Simulation summary

Calculations on CSc₆Si₂ (space group Fm3̄m) with HSE yield a calculated band-gap energy of 0.00 eV.
With optB88-vdW, we obtain for delta-Al₃Pd₂ an electronic density of states near the Fermi level (within about 0.2 eV) of 0.230 states/eV per atom.